DFT results

1. MgB2C2 (Cmce): HSE06 calculated band gap 1.89 eV